Computed values

[r2SCAN] Sr2ZnO3(010) (space group No. 36): surface energy = 0.77 J/m^2
[r2SCAN] BaPt3Au2 (space group No. 191): K_0 = 138 GPa
[r2SCAN] Nb8Rh (space group R-3), (5-1-43) surface: work function φ = 3.79 eV
[r2SCAN] HoFe6Ge6 (space group Cmcm) (remark: 4f moments left out): largest site-resolved magnetic moment = 2.54 μB, magnetisation μ_0M = 0.00 T, absolute value of the spin polarization at E_F = 0.00 %, energy by which FM order is favored over the best competing order = -14 meV per magnetic atom
[r2SCAN] ordered Ta0.75Nb0.25VO5 (space group No. 6): theoretical bandgap = 2.47 eV
[r2SCAN] ordered Hg0.5Cd0.5Te(11-20) (space group No. 160) (remark: on (11−20), next to Hg and Te): r²SCAN barrier height E_b for dissociative chemisorption of gaseous H2 = 1.262 eV, r2SCAN dissociative adsorption energy of H2 (adjacent fragments) = 1.01 eV, transition-state (TS) energy for H2 splitting at the r2SCAN level = 1.26 eV
[r2SCAN] Ag16Al15BSe8S24(110) (space group No. 1): surface energy = 0.54 J/m^2
[r2SCAN] KLaTe2 (space group No. 166): formation energy per atom = -1.77 eV atom⁻¹
[B3LYP] Ba7CaW8O32 (space group I-4): magnetic moment per atom = 0.00 μB per atom
[an optimally tuned hybrid (PBE-based)] Ga2AlAsTe3 (space group No. 1): short-range HFX fraction α_SR (tuned) = 30.3 %, WF spread Ω for the orbital used to tune the hybrid = 3.09 Å²
[r2SCAN+rVV10] Co8Pt (space group No. 139): K_0 = 209 GPa
[r2SCAN+rVV10] double perovskite LiBa2ReO6(111) (space group No. 225) (remark: about 1.1 eV more on a face of like energy): electron affinity (semilocal DFT) = 2.57 eV, semi-local DFT ionization potential (IP) = 4.86 eV
[r2SCAN+rVV10] SbTe2Se6 (space group No. 12): cell volume per atom = 27.4 Å^3/atom
[r2SCAN] BaYCl5 (space group No. 15): cell volume per atom = 25.8 Å^3/atom
[r2SCAN+rVV10] Al2Si2O7 (space group No. 15): CB to CB+1 separation ΔE at the CBM k-point = 2.60 eV, smallest energy separation to the next band among states near the valence band maximum = 0.00 eV, minimum eigenvalue of the hole effective-mass tensor = 2.64 m_e, highest hole effective mass in any crystal direction = 7.76 m_e, energy separation between the VBM and the opposite-spin valence band edge = 0.00 eV, energy separation to the next band at the valence band maximum = 0.23 eV
[r2SCAN] η-Hf3N2(01-15) (remark: on (01−15), with the saddle 0.15 eV below the gas): r²SCAN barrier height E_b for dissociative chemisorption of gaseous H2 = 0 eV
[r2SCAN] Sc5Ge2(20-1) (space group No. 15): work function φ = 3.45 eV
[r2SCAN] ordered Mg0.5Zn0.5Se(11-20) (space group No. 160) (remark: on (11−20), next to Se and Zn): r²SCAN barrier height E_b for dissociative chemisorption of gaseous H2 = 1.167 eV, ΔE‡_diss(H2*, r²SCAN) = 1.30 eV, transition-state (TS) energy for H2 splitting at the r2SCAN level = 1.17 eV, r2SCAN dissociative adsorption energy of H2 (adjacent fragments) = 1.04 eV
[the study of a defect in HSE06 (with r2SCAN+rVV10's lattice and size correction)] C6O3N6 (space group No. 176), Si_C defect: donor level below the CBM (HSE06) = 3.54 eV, HSE06 depth of the defect's deepest level from the nearer band edge = 0.09 eV
[r2SCAN] orthorhombic BaNi2P4(110), spin-unpolarized: work function φ = 2.61 eV
[r2SCAN+rVV10] Y4Al2O (space group No. 139): elongation of the Wulff shape = 1, flatness of the crystal's equilibrium form = 1.25, percentage of total facet area from the dominant form in the equilibrium morphology = 28 %, mean specific surface energy of the Wulff polyhedron = 1.162 J/m^2, formation energy ΔE_f for a 5 nm crystallite = -0.921 eV atom⁻¹, sphericity of the equilibrium crystal shape = 0.94
[r2SCAN+rVV10] CoGa15Bi8P8 (space group No. 5): formation energy per atom = -0.16 eV atom⁻¹
[an optimally tuned hybrid with spin-orbit coupling] stannite-type CuZn2InS4: theoretical bandgap = 2.40 eV
[r2SCAN] Co3Pt5 (space group Cmmm), (111) surface: surface energy = 2.01 J/m^2